formula	symmetry	case	theory	remark	shortest Ta–N bond length at peak stress among bonds present in the unstrained crystal [Å]	max. Ta-N interatomic distance at max. stress (zero-strain neighbor list) [Å]
TaN	P-62m	ε-phase, [0001] tension, all other stress components relaxed	r²SCAN	past the first instability in r2SCAN	1.95	2.47